formula	system	theory	remark	result
a-SiO2 with a surface OH coverage of 4.1 per nm²	MoO2Cl2 adsorbed on a full inhibitor layer of trimethoxy(propyl)silane (bound by Si(nPr)(OMe)3 + H* → SiC5H13O2* + CH4O; 2.8 per nm²), less one molecule per cell,, 1.45 nm² cell	r2SCAN+rVV10	one patch of a glass that a learned potential made; the slab has a lower form	shortest distance from the molecule's Mo to the surface's O 2.37 Å; height of the precursor's Mo above the undisturbed layer's top heavy atom -2.3 Å; net Bader charge of the adsorbed molecule -0.08 e
hydroxylated ZrO2(-111) in the monoclinic phase, with 4.5 bridging OH/nm²	MoO2Cl2 adsorbed on a full inhibitor layer of butanethiol (bound by BuSH + OH* → C4H9S* + H2O; 3.0 per nm²), less one molecule per cell,, 1.33 nm² cell	r2SCAN+rVV10	-	shortest distance from the molecule's Mo to the surface's O 2.22 Å; shortest distance from the molecule's Cl to the surface's Zr 2.69 Å; shortest distance from the molecule's Mo to an inhibitor's S 2.46 Å; height of the precursor's Mo above the undisturbed layer's top heavy atom -2.9 Å; net Bader charge of the adsorbed molecule -0.38 e
clean a-Al2O3 surface	MoCl5 adsorbed, 1.11 nm² cell	r2SCAN+rVV10	one patch of a glass that a learned potential made; the adsorbed molecule has a nearly broken bond	shortest distance from the molecule's Mo to the surface's O 1.90 Å; shortest distance from the molecule's Cl to the surface's Al 2.19 Å; elongation of the molecule's most stretched Mo-Cl bond on adsorption 23 %; net Bader charge of the adsorbed molecule -0.39 e
W native oxide, modeled as a-WO3 with 4.1 OH/nm²	MoCl5 adsorbed on a full inhibitor layer of (dimethylamino)trimethylsilane (bound by SiMe3(NMe2) + H* → SiC3H9* + C2H7N; 2.7 per nm²), less one molecule per cell,, 1.46 nm² cell	r2SCAN+rVV10	one patch of a glass that a learned potential made	shortest distance from the molecule's Mo to the surface's O 2.28 Å; height of the precursor's Mo above the undisturbed layer's top heavy atom 0.2 Å; net Bader charge of the adsorbed molecule -0.07 e